crystal & case & theory & remark & initial-state Si 2p binding-energy shift caused by the defect (mean over 2 atoms 1.2 Å from the defect's centre) [eV] & initial-state O 1s binding-energy shift caused by the defect (mean over 3 atoms 2.4 Å from the defect's centre, the lower in value of 2 sorts there) [eV] & initial-state O 1s binding-energy shift caused by the defect (mean over 2 atoms 2.4 Å from the defect's centre, the higher in value of 2 sorts there) [eV] & initial-state O 1s binding-energy shift caused by the defect (one atom 2.5 Å from the defect's centre) [eV] & initial-state Si 2p binding-energy shift caused by the defect (one atom 3.3 Å from the defect's centre) [eV] & initial-state O 1s binding-energy shift caused by the defect (one atom 3.3 Å from the defect's centre) [eV] \\
\hline
SiO$_{2}$/Si(001) & O vacancy (charge 0; 3.9 Å into the amorphous SiO2 from the interface; nearest its centre are Si at 1.2 Å, Si at 1.2 Å and O at 2.4 Å) in a stack & PBEsol on HSE06 geometries & atoms' shifts narrowly missed their lab check; one small model of the interface & 0.03 & 0.03 & 0.09 & 0.11 & 0.02 & 0.00 \\